{"compound": "UO2Br2", "space_group": "Cmce", "method": "r2SCAN+rVV10", "net spin moment [μB/atom]": 0.00}
{"compound": "ZrSeS2", "space_group": "P21/m", "method": "rev-vdW-DF2", "net spin moment [μB/atom]": 0.00}
{"compound": "Ga3PdLa", "space_group": "I4mm", "method": "r²SCAN", "net spin moment [μB/atom]": 0.00}
{"compound": "WMoB2", "space_group": "I41md", "method": "r²SCAN", "net spin moment [μB/atom]": 0.00}
{"compound": "CaLi2GeO4", "space_group": "I-42m", "method": "r²SCAN", "net spin moment [μB/atom]": 0.00}
{"compound": "TaO5As", "space_group": "P212121", "method": "r²SCAN", "net spin moment [μB/atom]": 0.00}
{"compound": "Ga2CdAg2S5", "space_group": "P21", "method": "r²SCAN", "net spin moment [μB/atom]": 0.00}
{"compound": "BaZn2O3", "space_group": "Pna21", "method": "r²SCAN", "net spin moment [μB/atom]": 0.00}
{"compound": "SnLaTe3", "space_group": "P21/c", "method": "GGA-PBEsol", "net spin moment [μB/atom]": 0.00}
{"compound": "Cd2SrBr6", "space_group": "R-3", "method": "vdW-DF3-opt2", "net spin moment [μB/atom]": 0.00}
{"compound": "WAs", "space_group": "P4/nmm", "method": "GGA-PBE", "net spin moment [μB/atom]": 0.00}
{"compound": "WSeBr", "space_group": "F-43m", "method": "r²SCAN", "net spin moment [μB/atom]": 0.00}